DFT results

| Compound | Case | Theory | Remark | Piezoelectric tensor component e33 [C/m²] | Piezoelectric tensor component e31 [C/m²] | Piezoelectric tensor component e15 [C/m²] | Piezoelectric stress constant e31,f of a clamped thin film [C/m²] |
|---|---|---|---|---|---|---|---|
| wurtzite GaN alloyed with Ca and Ta at 16.7% and 8.33% of the cation sites, respectively | unstressed single-domain crystal, disorder represented by a single Ga36Ca8Ta4N48 quasirandom cell | HSE | not checked against measurements | 0.94 | -0.42 | -0.28 | -0.80 |
| wurtzite AlN:Mg,Zr (12.5 cation% Mg, 12.5 cation% Zr, substituted only in every second basal plane) | fully relaxed Al36Mg6Zr6N48 supercell, single-domain | GGA-PBEsol | not checked against measurements | 1.88 | -0.64 | -0.39 | -1.46 |